Computed values

Task: estimate the r²SCAN result for Na2ZnSi2O6 (Fdd2, no. 43).
Answer: elastic tensor component C44 45.1 GPa, elastic tensor component C55 55.0 GPa and elastic tensor component C66 44.5 GPa

Task: estimate the r²SCAN+rVV10 result for AgCrP2S6 (P2/c, no. 13).
Answer: elastic tensor component C44 23.8 GPa, elastic tensor component C55 12.1 GPa, elastic tensor component C66 10.7 GPa, elastic tensor component C15 1.9 GPa, elastic tensor component C25 -6.0 GPa and elastic tensor component C35 -20.2 GPa

Q: What does r²SCAN give for Yb-124 (Ba2YbCu4O8)?
A: The elastic tensor component C11 is 291 GPa, the elastic tensor component C12 is 78.0 GPa, the elastic tensor component C13 is 112 GPa, the elastic tensor component C22 is 146 GPa, the elastic tensor component C23 is 55.5 GPa and the elastic tensor component C33 is 198 GPa.

Task: estimate the r²SCAN result for BaPdAl2 (Cmcm, no. 63).
Answer: elastic tensor component C44 21.2 GPa, elastic tensor component C55 50.2 GPa and elastic tensor component C66 17.7 GPa

Task: estimate the r²SCAN+rVV10 result for MgZn2Br6·6H2O (Immm).
Answer: elastic tensor component C11 24.1 GPa, elastic tensor component C12 10.1 GPa, elastic tensor component C13 17.2 GPa, elastic tensor component C22 34.5 GPa, elastic tensor component C23 13.3 GPa and elastic tensor component C33 28.6 GPa

Q: What does r²SCAN+rVV10 give for BaSr2Al2P4 (C2/m, no. 12)?
A: The elastic tensor component C11 is 93.2 GPa, the elastic tensor component C12 is 29.8 GPa, the elastic tensor component C13 is 32.7 GPa, the elastic tensor component C22 is 105 GPa, the elastic tensor component C23 is 13.7 GPa and the elastic tensor component C33 is 43.3 GPa.

Q: What does r²SCAN give for TiNb2Zn (P4mm, no. 99)?
A: The elastic tensor component C11 is 202 GPa, the elastic tensor component C12 is 118 GPa, the elastic tensor component C13 is 90.9 GPa, the elastic tensor component C33 is 199 GPa, the elastic tensor component C44 is 38.9 GPa and the elastic tensor component C66 is 67.9 GPa.

Q: What does r²SCAN+rVV10 give for C10H14O5 (P-1, no. 2)?
A: The elastic tensor component C11 is 44.0 GPa, the elastic tensor component C12 is 10.4 GPa, the elastic tensor component C13 is 10.2 GPa, the elastic tensor component C22 is 27.8 GPa, the elastic tensor component C23 is 8.9 GPa and the elastic tensor component C33 is 14.6 GPa.

Task: estimate the r²SCAN result for Hf3Pd4 (R-3, no. 148).
Answer: elastic tensor component C11 217 GPa, elastic tensor component C12 153 GPa, elastic tensor component C13 134 GPa, elastic tensor component C33 251 GPa, elastic tensor component C44 31.9 GPa and elastic tensor component C14 -3.9 GPa

Task: estimate the r²SCAN result for La2PdSn6 (Amm2, no. 38).
Answer: elastic tensor component C11 99.3 GPa, elastic tensor component C12 43.1 GPa, elastic tensor component C13 38.5 GPa, elastic tensor component C22 114 GPa, elastic tensor component C23 38.4 GPa and elastic tensor component C33 129 GPa

Task: estimate the r²SCAN result for Cs2Na2ThO4 (C2/m).
Answer: elastic tensor component C11 52.2 GPa, elastic tensor component C12 17.9 GPa, elastic tensor component C13 19.5 GPa, elastic tensor component C22 122 GPa, elastic tensor component C23 25.4 GPa and elastic tensor component C33 99.9 GPa

Q: What does r²SCAN give for GaNbO4 (C2/m, no. 12)?
A: The elastic tensor component C11 is 267 GPa, the elastic tensor component C12 is 151 GPa, the elastic tensor component C13 is 127 GPa, the elastic tensor component C22 is 325 GPa, the elastic tensor component C23 is 112 GPa and the elastic tensor component C33 is 325 GPa.